First-principles data

We ran DFT (PBEsol) on In₂Al₂As₃Bi (#160) and found that its formation energy is -0.15 eV atom⁻¹.

When SnNF (#216) is calculated with PET-MAD-S 1.6 (machine-learned potential), the formation energy is -0.83 eV atom⁻¹.

We ran DFT-LDA on the copper hafnium tungsten oxide Cu₂HfWO₆ (#148) (remark: doubtful: it includes the strain energy of another functional's geometry) and found that its formation energy is -2.26 eV atom⁻¹.

When the tin zinc sulfide SnZn₅S₆ (#156) is calculated with vdW-DF-cx (remark: doubtful: it includes the strain energy of another functional's geometry), the formation energy is -0.75 eV atom⁻¹.

We ran DFT (PBEsol) on a free-standing 2D crystal of SnZnSSe and found that its formation energy is -0.35 eV atom⁻¹.

We ran DFT (PBEsol) on ScGe₂TaO₆ (#38) and found that its formation energy is -2.35 eV atom⁻¹.

When CoAsO₃ (#161) is calculated with DFT (PBEsol), the formation energy is -0.99 eV atom⁻¹.

We ran PBE+U on the rubidium nickel rhodium fluoride RbNiRhF₆ (#74) and found that its formation energy is -2.35 eV atom⁻¹.

When Sn3CdO4 (Amm2) is calculated with DFT (PBE) (remark: doubtful: it includes the strain energy of another functional's geometry), the formation energy is -1.19 eV atom⁻¹.

When AgIn (P4mm) (started as Cmm2) is calculated with PBE+D3 (remark: doubtful: it includes the strain energy of another functional's geometry), the formation energy is 0.00 eV atom⁻¹.

We ran MS2 on the tantalum germanide Ta₃Ge₅ (#123) (remark: doubtful: it includes the strain energy of another functional's geometry) and found that its formation energy is 0.15 eV atom⁻¹.

We ran PBE+D3(BJ) on 1T-SnSSe and found that its formation energy is -0.44 eV atom⁻¹.

When CrTaO₂S₂ (#65) is calculated with DFT-LDA (remark: doubtful: it includes the strain energy of another functional's geometry), the formation energy is -1.74 eV atom⁻¹.

We ran MACE-MPA-0 (machine-learned potential) on ZrSi₃C₂Ge₂ (#156) and found that its formation energy is 0.00 eV atom⁻¹.

When TiVMnFe (P4mm) is calculated with PET-OMat-S (machine-learned potential), the formation energy is -0.33 eV atom⁻¹.

When intermetallic Au₂In₃Sn (#160) is calculated with DFT (PBE) (remark: doubtful: it includes the strain energy of another functional's geometry), the formation energy is -0.21 eV atom⁻¹.